DFT results

orthorhombic Hg3STe2 (100) in Imm2, slab thickness = 8.9 Å
functional: optPBE-vdW
EA: 4.7 eV

monoclinic HgPb2S2I2 (010) in C2/m, slab thickness = 6.6 Å
functional: HISS
EA: 3.5 eV

triclinic Sn2SSe3 in P-1, isolated sheet, 1L nanosheet
functional: optB88-vdW
EA: 5.4 eV

hexagonal Cd3SSeTe (10-10) in P63mc, slab thickness = 11.3 Å
functional: hybrid DFT (HSE06)
EA: 4.1 eV

trigonal Pd2ZrBaSb2 (11-20) in P-3m1, slab thickness = 9.1 Å
functional: DFT (r2SCAN)
EA: 3.5 eV

orthorhombic strontium zirconium selenide (SrZrSe3) in Pnma, (010) surface, slab thickness = 7.9 Å
functional: DFT (r2SCAN)
EA: 3.9 eV

monoclinic Mo3S5Te in Cm, isolated sheet, 2 layers thick
functional: HISS
remark: doubtful
EA: 3.6 eV

cubic thallium(I) chloride (TlCl) in Fm-3m, (001) surface, slab thickness = 19.0 Å
functional: TASK
EA: 1.0 eV